Computed values

- low-density non-crystalline InGaZnO4 (mass density 5.24 g/cm³), Zn atom (bonded to 4 O; 3.81 Å from the defect) at an O vacancy (charge 0; the missing O was bonded to 1 In, 1 Ga and 1 Zn; nearest metals In at 1.4 Å, Ga at 1.4 Å, Zn at 2.6 Å, Zn at 3.4 Å and Zn at 3.5 Å): r²SCAN (remark: such values missed their lab check; a learned potential made the glass) ⁶⁷Zn NMR quadrupolar coupling parameter C_Q -24.6 MHz, asymmetry ηQ of the quadrupole coupling tensor 0.76